| crystal | case | functional | remark | result |
|---|---|---|---|---|
| SiCl2I2 adsorbed on Co/Si-terminated CoSi2(110) | - | RPBE//rev-vdW-DF2 | the same calculation in rev-vdW-DF2 missed its lab check | E_ads (negative if bound) 0.08 eV; ΔE_form (ref. HCl(g), SiH4(g), HI(g), H2(g)) -2.42 eV |
| (CH3)3CNH2 adsorbed on the Ir(111) surface with 3.1 preadsorbed acetylacetonate ligands per nm² | 1.61 nm² cell, acac: acetylacetonate | RPBE//rev-vdW-DF2 | the same calculation in rev-vdW-DF2 missed its lab check on clean surfaces; the layer rearranges into a higher form than its reference, and a lower one may exist; the layer has a lower arrangement that the search missed; the search may have missed a lower arrangement of the layer | E_ads (negative if bound) 2.12 eV |
| RhCl3 adsorbed on Si-terminated MnP-type RhSi(011) (axes b < a < c) precovered with 8.2 I per nm² | cell cross-section 1.58 nm^2 | optB88-vdW//rev-vdW-DF2 | the same calculation in rev-vdW-DF2 missed its lab check on clean surfaces; the layer rearranges into a higher form than its reference, and a lower one may exist | E_ads (negative if bound) -2.68 eV |
| chd adsorbed on Ru(0001) precovered with 11.8 F per nm² | 1.02 nm² cell, chd: 1,3-cyclohexadiene | optB88-vdW//rev-vdW-DF2 | the same calculation in rev-vdW-DF2 missed its lab check on clean surfaces; includes a transfer of charge that depends on the cell, and is probably overstated | E_ads (negative if bound) -1.37 eV |
| CoCp2 adsorbed on bare In0.5Ga0.5As(110) | intact molecule, surface coverage 0.69 nm^-2 | RPBE-D3//r²SCAN+rVV10 | the same calculation in r2SCAN+rVV10 missed its lab check; the alloy is an ordered stand-in | adsorption energy E_ads (negative = exothermic) -0.86 eV |
| ClF3 on pristine hexagonal wurtzite ZnO(10-10) | intact molecule, surface coverage 0.75 nm^-2 | HSE06-D3//r²SCAN+rVV10 | not checked against measurements; at best metastable, as a reacted form is lower in r2SCAN+rVV10 | adsorption energy E_ads (negative = exothermic) -1.76 eV |
| Al(dmap)(CH3)2 adsorbed on Al-terminated Ni2Al3(10-11) | dmap: 1-dimethylamino-2-propoxide | optB88-vdW//rev-vdW-DF2 | the same calculation in rev-vdW-DF2 missed its lab check | E_ads (negative if bound) -1.69 eV; formation energy relative to Al(s), CH4(g), H2O(g), NH3(g) and H2(g) 2.22 eV |
| adsorbed CH3CH2OH on Mo(110) with preadsorbed Cl at 8.9 atoms/nm² | cell cross-section 1.12 nm^2 | RPBE//rev-vdW-DF2 | the same calculation in rev-vdW-DF2 missed its lab check on clean surfaces | E_ads (negative if bound) 0.19 eV |
| Si2H6 adsorbed on Ni/Si-terminated NiSi(111) precovered with 8.6 CO per nm² | 1.16 nm² cell | r²SCAN+rVV10//rev-vdW-DF2 | the same calculation in rev-vdW-DF2 missed its lab check on clean surfaces; the surface itself rearranges | E_ads (negative if bound) -0.35 eV |
| dicobalt hexacarbonyl tert-butylacetylene adsorbed on bare Pd(111) | coverage 0.61 per nm², intact | r²SCAN+rVV10 | this method missed its lab check; partly dissociated, with a bond stretched by over 18% | adsorption energy E_ads (negative = exothermic) -5.50 eV |
| EtSH adsorbed on fluorinated bixbyite Y2O3(111), with 9.3 F per nm² | coverage 0.52 per nm², intact | r²SCAN+rVV10 | not checked against measurements; one of several forms of this termination | adsorption energy E_ads (negative = exothermic) -0.74 eV |
| NO/β-Si3N4(0001) (clean surface) | intact molecule, surface coverage 0.67 nm^-2 | ωB97M-V//r²SCAN+rVV10 | not checked against measurements; the surface is metastable, as it has a lower form | adsorption energy E_ads (negative = exothermic) -1.74 eV |
| SiH3(NMe2) adsorbed on α-cristobalite SiO2(101) with 4.9 Si-H per nm² | intact molecule, surface coverage 0.61 nm^-2 | r²SCAN+rVV10 | not checked against measurements | adsorption energy E_ads (negative = exothermic) -0.33 eV |
| C2H4 adsorbate on a clean Cu2O(111) substrate | intact molecule, surface coverage 0.81 nm^-2 | r²SCAN+rVV10 | - | adsorption energy E_ads (negative = exothermic) -1.45 eV |
| WCl5 adsorbed on a free monolayer of WSe2 | coverage 0.66 per nm², intact | RPBE-D3//r²SCAN+rVV10 | not checked against measurements; the gap nearly closes, so it's sensitive to the cell and method | adsorption energy E_ads (negative = exothermic) -0.62 eV |
| MgCp2 adsorbed on bare monoclinic ZrO2(-111) | intact molecule, surface coverage 0.75 nm^-2 | HSE06-D3//r²SCAN+rVV10 | not checked against measurements; partly dissociated, with a bond stretched by over 18% | adsorption energy E_ads (negative = exothermic) -2.79 eV |
| SiMe3(NMe2) adsorbed on Ge(100)-(2×1), with one SH and one H on each dimer, and every SH on the same side of the row | intact molecule, surface coverage 0.78 nm^-2 | ωB97M-V//r²SCAN+rVV10 | not checked against measurements; at best metastable, as a reacted form is lower in r2SCAN+rVV10 | adsorption energy E_ads (negative = exothermic) -0.46 eV |
| AlH3(N(CH3)3) adsorbed at the mixed Al–Co termination of CoAl(110) in the presence of 3.3 pre-adsorbed CH2CHCH2 per nm² | cell cross-section 0.91 nm^2 | RPBE//rev-vdW-DF2 | the same calculation in rev-vdW-DF2 missed its lab check on clean surfaces | E_ads (negative if bound) -1.32 eV |
| N2H4 on the fluorinated anatase TiO2(101) surface, terminal F 5.2 nm⁻², bridging F 5.2 nm⁻² | intact molecule, surface coverage 0.86 nm^-2 | ωB97M-V//r²SCAN+rVV10 | not checked against measurements | adsorption energy E_ads (negative = exothermic) -0.86 eV |
| Ti(NMe2)4 adsorbed on bare rutile SnO2(110) | intact molecule, surface coverage 0.78 nm^-2 | HSE06-D3//r²SCAN+rVV10 | not checked against measurements; depends on the slab's thickness; at best metastable, as a reacted form is lower in r2SCAN+rVV10 | adsorption energy E_ads (negative = exothermic) -2.63 eV |
| CF2 on GaN(0001) with 0.75 Cl per top Ga atom | intact molecule, surface coverage 0.95 nm^-2 | HSE06-D3//r²SCAN+rVV10 | not checked against measurements; the slab has an unscreened polarization field; a bond of the surface opens | adsorption energy E_ads (negative = exothermic) -0.79 eV |
| Al(C2H5)3 adsorbed on the Al-terminated Al3Ti(110) surface pre-covered by 17.9 Ti nm⁻² | cell cross-section 1.4 nm^2 | rev-vdW-DF2 | this method missed its lab check on clean surfaces; the program warned about an electronic state; an adsorbed state may be short-lived; it may split as it lands | E_ads (negative if bound) -3.69 eV |
| Rh(CH2CHCH2)3 adsorbed on Rh(211) with a precoverage of 7.3 CO nm⁻² | cell cross-section 1.78 nm^2 | RPBE//rev-vdW-DF2 | the same calculation in rev-vdW-DF2 missed its lab check on clean surfaces; an adsorbed state may be short-lived | E_ads (negative if bound) 1.67 eV |
| CuI/θ-CuAl2(001) (Al termination, C2H5 precoverage 6.2 nm⁻²) | cell cross-section 1.46 nm^2 | RPBE//rev-vdW-DF2 | the same calculation in rev-vdW-DF2 missed its lab check on clean surfaces; the surface itself rearranges; the layer rearranges into a higher form than its reference, and a lower one may exist; the layer has a lower arrangement that the search missed | E_ads (negative if bound) -1.22 eV; weakening of adsorption relative to the clean surface (positive if weaker) 1.33 eV |
| SiH3Cl adsorbed on the Si-terminated NbSi2(10-12) surface precovered with 13.7 Si atoms/nm² | cell cross-section 1.53 nm^2 | optB88-vdW//rev-vdW-DF2 | the same calculation in rev-vdW-DF2 missed its lab check on clean surfaces; the layer has a lower arrangement that the search missed | E_ads (negative if bound) -0.47 eV |
| Ni(CO)4 adsorbate on the NiAl(110) slab with mixed Al–Ni termination and a pre-existing H adlayer of 10.7 atoms/nm² | cell cross-section 0.94 nm^2 | rev-vdW-DF2 | this method missed its lab check on clean surfaces; the layer rearranges into a higher form than its reference, and a lower one may exist | E_ads (negative if bound) -0.92 eV; weakening of adsorption relative to the clean surface (positive if weaker) 0.81 eV |
| N2H4 adsorbed on aminated monoclinic HfO2(001), with 3.8 bridging NH2 and 3.8 bridging OH per nm² | coverage 0.95 per nm², intact | HSE06-D3//r²SCAN+rVV10 | not checked against measurements; the surface is metastable, as it has a lower form | adsorption energy E_ads (negative = exothermic) -1.14 eV |
| AlH(CH3)2 adsorbed on Al-terminated γ-TiAl(110) precovered with 4.4 N(CH3)2 per nm² | cell cross-section 1.37 nm^2 | rev-vdW-DF2 | this method missed its lab check on clean surfaces; the layer rearranges into a higher form than its reference, and a lower one may exist; an adsorbed state may be short-lived | E_ads (negative if bound) -0.77 eV; weakening of adsorption relative to the clean surface (positive if weaker) 0.82 eV |
| adsorbed Cl atom on the Si-terminated NiSi2(111) surface precovered with 3.5 CH3/nm² | cell cross-section 1.15 nm^2 | rev-vdW-DF2 | this method missed its lab check on clean surfaces | E_ads (negative if bound) -3.54 eV; weakening of adsorption relative to the clean surface (positive if weaker) 0.03 eV |
| atomic Cl adsorbed on Al/Rh-terminated RhAl(110) precovered with 6.9 Al(CH3) per nm² | 1.01 nm² cell | rev-vdW-DF2 | this method missed its lab check on clean surfaces; the layer rearranges into a higher form than its reference, and a lower one may exist | E_ads (negative if bound) -2.76 eV; weakening of adsorption relative to the clean surface (positive if weaker) 0.79 eV |
| Ni-terminated δ-Ni2Si(100) (axes b < a < c) precovered with 7.6 CH3 per nm² with adsorbed atomic Cl | cell cross-section 1.05 nm^2 | r²SCAN+rVV10//rev-vdW-DF2 | the same calculation in rev-vdW-DF2 missed its lab check on clean surfaces; the layer rearranges into a higher form than its reference, and a lower one may exist; the search may have missed a lower arrangement of the layer | E_ads (negative if bound) -2.69 eV; weakening of adsorption relative to the clean surface (positive if weaker) 1.00 eV |
| Al(N(CH3)2)I2 adsorbed on Al-terminated D0₂₃-ZrAl3(110) | - | rev-vdW-DF2 | this method missed its lab check; some starts fell apart, so it may be short-lived | E_ads (negative if bound) -2.84 eV; formation energy relative to Al(s), CH4(g), NH3(g), HI(g) and H2(g) -3.17 eV |